| Formula | Space group | Functional | Calculated largest eigenvalue gap in the neighborhood of the Fermi level [eV] | Calculated energy separation between the highest filled and lowest empty states [eV] |
|---|---|---|---|---|
| Cs2Hg3I8 | Cm | HSE06 | 2.699 | 2.699 |